First-principles data

Formula & Symmetry & Case & Method & Result & observed \\
\hline
Ta$_3$SbO$_{10}$ & Pm, no. 6 & - & DFT (PBE) & mean distance from the Sb site to its 6 nearest neighbours 2.001 Å & - \\
In$_5$N$_2$As$_3$ & R3m, no. 160 & - & DFT (r2SCAN) & lattice constant a 3.986 Å; lattice constant c 49.94 Å; density 5.994 g/cm³; mean distance to the nearest neighbour 2.361 Å; shortest distance from In to its first shell of neighbours 2.159 Å; longest distance from In to its first shell of neighbours 2.648 Å & - \\
ordered Mg$_{0.5}$Zn$_{0.5}$O & Pmn2$_1$, no. 31 & +1.6% biaxial strain parallel to (001) & HSE06@PBE & calculated band gap 3.5 eV & Mg0.5Zn0.5O (alloy): band gap = 4.5 eV (film, metastable solid solution) \\
Pb$_3$ZrTi$_2$O$_9$ (lead zirconium titanium oxide) & P4mm, no. 99 & ε$_{biax}$ = +2.25% in the (001) plane, all other strains zero & DFT (PBE) & mean distance to the nearest neighbour 2.048 Å; shortest distance from Zr to its first shell of neighbours 1.915 Å; longest distance from Zr to its first shell of neighbours 2.106 Å & - \\
Na$_2$Cu$_2$WO$_6$ (sodium copper tungsten oxide) & C2/m, no. 12 & - & r2SCAN+rVV10 & largest spin moment on one atom 0.636 μB & - \\
SiTi & I$\bar{4}$m2, no. 119 & - & DFT (PBE) & volume 16 Å³/atom & - \\
VMo$_3$N$_4$ (vanadium molybdenum nitride) & P2/m, no. 10 & - & DFT (LDA) & density of states within about 0.2 eV of the Fermi level 0.509 states/eV per atom & - \\
TaNbVC$_2$ (tantalum niobium vanadium carbide) & R3m, no. 160 & - & DFT (r2SCAN) & volume 12 Å³/atom & - \\